DFT results

* β-Si3N4(0001) bearing 6.0 NH2 groups and 6.0 NH groups per nm², reaction N-H* + N-Hf(NEtMe)3* → (N)2Hf(NEtMe)2* + HNEtMe (later ligand exchange; following N-H* + Hf(NEtMe)4 → N-Hf(NEtMe)3* + HNEtMe; the grafted Hf is bonded to one NH and one NH2 of the surface), 1.50 nm² cell: transition-state theory on r²SCAN+rVV10 (remark: this method missed its lab check on barriers) log k (base 10, s⁻¹), 100 °C 5.8, log k (base 10, s⁻¹), 200 °C 7.3, log k (base 10, s⁻¹), 300 °C 8.3, log k (base 10, s⁻¹), 400 °C 9.0
* isolated neutral Kr–Te diatomic system, lowest electronic state found, head-on collision, by centre-of-mass energy: scalar-relativistic MP2 (remark: not checked against measurements) classical turning point at 1000 eV 0.690 Å, classical turning point at 3000 eV 0.4835 Å
* cubic boron arsenide (space group F-43m), H_As, neutral, H relaxed off the site, 1e20 defects/cm³, 300 K, relaxation-time approximation: PBEsol (partly with r²SCAN force constants) + T-matrix and Boltzmann transport (remark: the same calculation in r2SCAN missed its lab check; from a small supercell, whose images affect the defect strongly) frequency below which phonons contribute 50% of κ_L 1.7 THz, phonon MFP at 50% thermal conductivity accumulation 690 nm
* splitting of surface-bound AlH(N(CH3)3) into surface-bound AlH and N(CH3)3 fragments on the Al-terminated (110) face of Al3Ti: optB88-vdW//rev-vdW-DF2 (remark: the same calculation in rev-vdW-DF2 missed its lab check) activation barrier relative to the adsorbed reactant 0.49 eV
* SiN(CH3)2 on Co/Si-terminated CoSi(100): optB88-vdW//rev-vdW-DF2 (remark: the same calculation in rev-vdW-DF2 missed its lab check) formation energy with CH4(g), NH3(g), SiH4(g) and H2(g) as reference species 0.74 eV
* Co(CO)2 adsorbed on Si-terminated CoSi2(111) precovered with 16.1 Si per nm², 1.12 nm² cell: r²SCAN+rVV10//rev-vdW-DF2 (remark: the same calculation in rev-vdW-DF2 missed its lab check on clean surfaces) ΔE_form (ref. Co(s), CH4(g), H2O(g), H2(g)) 3.02 eV, ΔΔE_ads vs. clean surface (positive = weaker binding) 0.37 eV
* Σ57 (227)[1-10] symmetric tilt grain boundary in CsCl-type IrAl: RPBE (remark: not checked against measurements) GB energy 1.268 J m⁻²
* non-crystalline In-Zn oxide of metal composition In:Zn = 1:3, O atom (bonded to 2 In and 2 Zn at 1.97 to 2.21 Å), defect-free, quenched sample 2: HSE06 on r²SCAN geometries (remark: such values missed their lab check; a learned potential made the glass; the sign means little, as η is near 1) ¹⁷O quadrupole coupling constant (C_Q) -2.66 MHz
* ligand-exchange intermediate for TaF5(g) + Al(CH3)2Cl(g) → TaClF4(g) + Al(CH3)2F(g), singlet, with both the old and the new bonds: PBE0-D3(BJ)//ωB97X-D3(BJ) (remark: not checked against measurements) H_rel (298 K, separated reactants as zero) -121.5 kJ/mol
* a-In–Ga–Zn–O with cation ratio In:Ga:Zn = 2:1:2, Ga atom (bonded to 5 O at 1.85 to 2.02 Å), defect-free, quenched sample 3: r²SCAN with semicore states (remark: such values missed their lab check; a learned potential made the glass; the sign means little, as η is near 1) C_Q(⁷¹Ga) -12.0 MHz
* the aqueous cleavage of the Ga-O bond of GaF2(H2O)-OGa(OH)2(H2O) (a cluster model of Ga2O3) by F⁻, 3 further explicit waters, etchant at 1 mol/L, a path on which the metal first binds the new group: r²SCAN-D4/SMD//B3LYP-D4 (remark: this method missed its lab check; includes the metal's uptake of water; the metal may hold too few waters; forms with a further bridge, which can be much lower, were left out) Gibbs free energy of the reactant complex relative to the separated reactants at 25 °C -21.4 kJ/mol, ΔG_TS1 relative to the sum of the isolated reactants (Ga–F bond making, T = 25 °C) -4.3 kJ/mol, Gibbs free energy change from the separated reactants to the bond-intact intermediate bearing a new non-water ligand on the metal center at 25 °C -40.9 kJ/mol, ΔG‡(TS2) with respect to the separated reactants for Ga–O bond scission at 25 °C -8.2 kJ/mol, relative Gibbs energy of the post-reaction complex (25 °C, separated reactants as zero) -24.9 kJ/mol
* calcium fluoride (space group Fm-3m), As_F: DD-RSH-CAM (remark: a charge may not be stable) ZPL of the conduction-band-to-defect transition (initial charge state +3) 6.79 eV, E_rel (e⁻ capture at q = +3) 2.41 eV, vertical emission energy for radiative electron capture by the +3 state 4.38 eV, PL FWHM (300 K, electron capture, initial charge +3) 0.92 eV
* rock-salt magnesium oxide, Ga_Mg, charge +1, atom: O with 1 Ga at 2.03 Å and 5 Mg at 2.12 to 2.20 Å, 2.0 Å from the defect: PBEsol ΔSCF on r²SCAN geometries (remark: such values missed their lab check) E_B(O 1s) − E_B(O 1s, perfect crystal) 0.72 eV
* all-amorphous Al2O3-on-InGaZnO4 stack, In atom (bonded to 6 O at 2.07 to 2.36 Å; 2.8 Å from the defect's centre; 0.5 Å into the amorphous Al2O3 from the interface) at an O vacancy with added N (charge +3; spin moment 2 μB; 2.2 Å into the amorphous Al2O3 from the interface) in a stack: r²SCAN ΔSCF on HSE06 geometries (remark: atoms' shifts narrowly missed their lab check; one small model of the interface; the mean of any spin-split line; includes a wider rearrangement of the stack; atoms move off their sites) In 3d core-level shift relative to the same atom in the defect-free structure 1.18 eV
* platinum adatom on the platinum-terminated (101) face of Pt2Si (I4/mmm), ideal cut, lowest-energy termination: RPBE (remark: not checked against measurements; this ideal face wouldn't be stable in equilibrium) effective formation energy (stoichiometric bulk reference, 300 °C) 1.16 eV
* single Mo atom inserted into an amorphous SiN:H network with 20 at.% H, mean over cells' lowest sites: PBEsol on r²SCAN geometries (remark: not checked against measurements; the glass is a bond-switching model; this method may prefer other sites) (+1/+2) charge transition level above the VBM 0.91 eV, (0/+1) charge transition level above the VBM 1.31 eV
* α-alumina, C_i, net spin 0 μB at charge +4 and 1 μB at charge +3, in a metastable form at charge +3: DD-r²SCAN + one-dimensional multiphonon theory with HSE06 coupling (remark: the same atoms are lower as another defect; an unsure charge correction; from an extrapolated curve; near or past the s-wave limit, so it only shows fast capture; such values missed their lab check badly, and real capture can be far faster) direct multiphonon electron capture cross-section at 300 K, charge state +4 8.7e-14 cm²
* brookite TiO2 with 2 Ba for Ti and 2 O vacancies in 8 formula units, lowest arrangement found, stress-free: PBEsol (remark: the same calculation in r2SCAN+rVV10 missed its lab check; the rutile cell is probably only metastable; the rutile cell is partly reconstructed; the brookite cell is probably only metastable; the brookite cell is partly reconstructed; these methods wrongly put other TiO2 phases below rutile; the brookite cell's phonons weren't tested) total-energy difference (this phase minus rutile) -139.7 meV per formula unit
* CH2N adsorbed on Si-terminated NbSi2(10-12): optB88-vdW//rev-vdW-DF2 (remark: the same calculation in rev-vdW-DF2 missed its lab check; the surface itself rearranges) formation energy w.r.t. CH4(g) + NH3(g) + H2(g) 0.44 eV
* breakdown of Rh(C2H4)(PF3)2 already adsorbed on Al/Rh-terminated RhAl(110) into Rh(PF3)2* and C2H4*: optB88-vdW//rev-vdW-DF2 (remark: the same calculation in rev-vdW-DF2 missed its lab check; no saddle was found on the path) maximum energy along the proposed reaction path, relative to the adsorbed reactant 0.14 eV
* an adlayer of AlF on Al-terminated Al3Ta(110), 1.4 nm² cell: optB88-vdW//rev-vdW-DF2 (remark: not checked against measurements; at best metastable in rev-vdW-DF2) mean adsorption energy (per adsorbate, negative for favorable adsorption) at a surface density of 8.6 nm⁻² -1.73 eV, mean adsorption energy (per adsorbate, negative for favorable adsorption) at a surface density of 12.9 nm⁻² -1.64 eV
* gaseous TaF⁺, quartet, cation of: tantalum monofluoride: B2GP-PLYP-D3(BJ)//ωB97X-D3(BJ) (remark: the doublet is spin-contaminated, so the true gap may differ much) electronic energy of the doublet relative to the quartet 0.37 eV
* Nb1 Rh1 (space group Pmma): r2SCAN (remark: the lattice has imaginary phonons at 295 K in one or more functionals) a 13.6829 Å, b lattice parameter 2.8442 Å, lattice constant c 4.8262 Å
* EI fragmentation pathway FeCl + e⁻ → Fe⁺ + Cl + 2e⁻ (gas phase): r²SCAN-D4//ωB97X-D3(BJ) (remark: not checked against measurements; a ground state's spin is unsure) thermochemical threshold at 0 K 11.63 eV